Calculated properties

| Compound | Symmetry | Method | Result |
|---|---|---|---|
| Ti2Te3 | P21/m | r2SCAN+rVV10 | shortest Ti–Te bond length 2.69 Å |
| PdPoCl$_{2}$ | #11 | r2SCAN+rVV10 | shortest Pd–Cl bond length 2.49 Å; shortest Pd–Po bond length 2.66 Å; shortest Po–Cl bond length 2.85 Å |
| 6H-BaFeO3 | P63/mmc | r²SCAN | shortest Fe–O bond length 1.86 Å; shortest Ba–O bond length 2.81 Å |
| NiSc7Br12 | R-3 | r2SCAN+rVV10 | shortest Ni–Sc bond length 2.43 Å; shortest Sc–Br bond length 2.71 Å |
| Y3IrI3 | P2_1/m | r2SCAN+rVV10 | shortest Y–Ir bond length 2.74 Å; shortest Y–I bond length 3.11 Å |
| FeNbF6 | P-1 | r2SCAN+U | shortest Nb–F bond length 1.97 Å; shortest Fe–F bond length 2.00 Å |
| palladium selenide (Pd$_{7}$Se$_{2}$) | #14 | r²SCAN | shortest Pd–Se bond length 2.45 Å |
| zirconium iron silicide (Zr$_{4}$Fe$_{4}$Si$_{7}$) | #139 | r²SCAN | nearest-neighbour Si–Si distance 2.37 Å; shortest Fe–Si bond length 2.39 Å; shortest Zr–Si bond length 2.76 Å |
| La$_{3}$WO$_{6}$(BO$_{3}$) | #173 | r²SCAN | shortest B–O bond length 1.38 Å; shortest W–O bond length 1.89 Å; shortest La–O bond length 2.40 Å |
| gallium ruthenium oxide (GaRuO$_{4}$) | #14 | r²SCAN | shortest Ru–O bond length 1.92 Å; shortest Ga–O bond length 1.97 Å |
| copper germanate | #148 | r²SCAN | shortest Ge–O bond length 1.74 Å; shortest Cu–O bond length 1.91 Å |
| WMo3Se8 | P-6m2 | r2SCAN+rVV10 | shortest Mo–Se bond length 2.53 Å; shortest W–Se bond length 2.53 Å |
| AgInS2 | Pna21 | r²SCAN | shortest In–S bond length 2.47 Å; shortest Ag–S bond length 2.55 Å |
| Sr(ClO$_{4}$)$_{2}$·4H$_{2}$O | #2 | r2SCAN+rVV10 | shortest H–O bond length 0.96 Å; shortest Cl–O bond length 1.43 Å; shortest Sr–O bond length 2.52 Å |
| Ca2Pd5Cu2In | P4/mbm | r²SCAN | shortest Pd–Cu bond length 2.53 Å; shortest Ca–Cu bond length 2.72 Å; shortest Pd–In bond length 2.82 Å |
| ordered Ga$_{0.5}$Al$_{0.5}$F$_{2}$ | #12 | r2SCAN+rVV10 | shortest Al–F bond length 1.78 Å; shortest Ga–F bond length 2.18 Å |
| calcium nickel oxide (Ca$_{4}$NiO$_{6}$) | #167 | r2SCAN+U | shortest Ni–O bond length 1.91 Å; shortest Ca–O bond length 2.28 Å |
| Bi2SbTe3 | P-3m1 | r2SCAN+rVV10 | nearest-neighbour Sb–Sb distance 2.94 Å; shortest Bi–Te bond length 3.06 Å |
| Mo$_{6}$SbS$_{8}$ | #148 | r²SCAN | shortest Mo–S bond length 2.40 Å; shortest Sb–S bond length 2.66 Å |
| NpOAt | #129 | r2SCAN+rVV10 | shortest Np–O bond length 2.34 Å; shortest Np–At bond length 3.49 Å |
| titanium iridium selenide (TiIrSe$_{4}$) | #12 | r2SCAN+rVV10 | shortest Ir–Se bond length 2.50 Å; shortest Ti–Se bond length 2.53 Å |
| BaTa6O16 | Amm2 | r²SCAN | shortest Ta–O bond length 1.88 Å; shortest Ba–O bond length 2.68 Å |
| Rh2WO6 | P42/mnm | r²SCAN | shortest W–O bond length 1.91 Å; shortest Rh–O bond length 1.99 Å |
| thallium iron chloride (Tl$_{3}$Fe$_{2}$Cl$_{9}$) | #164 | r2SCAN+U+rVV10 | shortest Fe–Cl bond length 2.28 Å; shortest Tl–Cl bond length 3.40 Å |